First-principles data

r2SCAN predicts that ordered Sc0.625Al0.375N (R-3m) has an electron effective mass m* of 0.36 m₀.
r2SCAN gives LuScV2O8 (I-4) (remark: doubtful) an electron effective mass m* of 2.87 m₀.
PBEsol gives AgRhS2 (R3m) an electron effective mass m* of 0.25 m₀.
PBEsol predicts that NaAlS2 (I-4m2) has an electron effective mass m* of 0.26 m₀.
MS1 gives Ca2La2Ag2SeS5 (Cm) an electron effective mass m* of 0.50 m₀.
GAM predicts that Ba2TlO3Br (P4/nmm) has an electron effective mass m* of 0.28 m₀.
PBEsol predicts that InAl2P2N (Imm2) has an electron effective mass m* of 0.16 m₀.
HSE06 predicts that Zr2PtS2Se4 (P3m1) has an electron effective mass m* of 0.59 m₀.
PBEsol predicts that Cd2SnSe2S2 (Fmm2) has an electron effective mass m* of 0.16 m₀.
PBEsol gives ScNaTe2 (R3m) an electron effective mass m* of 0.70 m₀.
r2SCAN gives Pb2Zn2SSe3 (Pm) (remark: doubtful: it relaxed to a cell whose proportions differ from the given one's by over 8%) an electron effective mass m* of 0.29 m₀.
WC predicts that LiHfNO (P-6m2) has an electron effective mass m* of 0.58 m₀.
EV93 gives RbKSe5 (Cm) an electron effective mass m* of 0.41 m₀.
r2SCAN predicts that SrZrAs2O8 (C2/m) (remark: doubtful) has an electron effective mass m* of 0.99 m₀.
HSE06+D3(BJ) gives ThSe2Cl2 (C2/m) an electron effective mass m* of 0.38 m₀.
MS-B86bl gives Sr3Bi2O8 (R-3m) an electron effective mass m* of 0.32 m₀.
mBEEF gives Y2O2ClI (P4mm) an electron effective mass m* of 2.08 m₀.
MS1 predicts that TiAs2O6F2 (P-3) (remark: doubtful) has an electron effective mass m* of 1.90 m₀.
r²SCAN+D3(BJ) predicts that HfTiZr2S6Se2 (Cm) (remark: doubtful) has an electron effective mass m* of 0.65 m₀.
PBEsol gives AgAu2TeSe3Cl (Cm) an electron effective mass m* of 0.42 m₀.
r2SCAN gives Ra3Sr3Se2O4 (P-1) an electron effective mass m* of 0.34 m₀.
r²SCAN+D3(BJ)-ATM predicts that MgZn5S2Se4 (Cm) has an electron effective mass m* of 0.16 m₀.
HISS predicts that Ag2ZnGeS2Te2 (Fmm2) has an electron effective mass m* of 0.15 m₀.
LDA+SOC predicts that Fr2KYI6 (Fm-3m) (remark: doubtful) has an electron effective mass m* of 0.91 m₀.
r2SCAN predicts that BaAl2S4 (Ama2) has an electron effective mass m* of 1.07 m₀.
r²SCAN+D3(BJ) predicts that Sr2Ca4TeSe2S3 (C2) (remark: doubtful) has an electron effective mass m* of 0.41 m₀.
r2SCAN predicts that MgSnPAs (I2_12_12_1) has an electron effective mass m* of 0.13 m₀.
LDA gives Na3LiH4S4 (P1) an electron effective mass m* of 0.41 m₀.
r2SCAN predicts that Zn2SiGePAs3 (P1) (remark: doubtful) has an electron effective mass m* of 0.18 m₀.
vdW-DF-cx gives Cd2YPO6 (R-3) an electron effective mass m* of 0.33 m₀.
HSE06 gives RbBrF2 (R-3m) an electron effective mass m* of 0.94 m₀.
HSE06 gives chalcopyrite ZnGeSb2 (I-42d) an electron effective mass m* of 0.03 m₀.